Calculated properties

| Formula | Symmetry | System | Method | Remark | Result |
|---|---|---|---|---|---|
| MgO | Fm-3m | N on O's site, neutral, 1 unpaired electron, 1e20 defects/cm³ | r2SCAN + T-matrix and Boltzmann transport | this method missed its lab check; leaves out scattering by the defect's spin or reorientation; the change in the bonds probably reaches beyond the atoms calculated | mean defect-induced phonon scattering rate at 2 THz 0.62 ns⁻¹; mean defect-induced phonon scattering rate at 3 THz 3.7 ns⁻¹; mean defect-induced phonon scattering rate at 4 THz 15 ns⁻¹; mean defect-induced phonon scattering rate at 6 THz 78 ns⁻¹; mean defect-induced phonon scattering rate at 8 THz 60 ns⁻¹; mean defect-induced phonon scattering rate at 12 THz 75 ns⁻¹ |
| cubic diamond (C) | - | chlorine in an interstitial position, defect charge -1, concentration 1e20 cm⁻³, carrier-phonon scattering not included | PBEsol (partly with r2SCAN force constants) + T-matrix and Boltzmann transport | the same calculation in r2SCAN missed its lab check on dopants that give free carriers; from a small supercell, whose images affect the defect strongly | mean defect-induced phonon scattering rate at 4 THz 0.75 ns⁻¹; mean defect-induced phonon scattering rate at 6 THz 11 ns⁻¹; mean defect-induced phonon scattering rate at 8 THz 87 ns⁻¹; mean defect-induced phonon scattering rate at 12 THz 130 ns⁻¹; mean defect-induced phonon scattering rate at 16 THz 150 ns⁻¹; mean defect-induced phonon scattering rate at 24 THz 150 ns⁻¹ |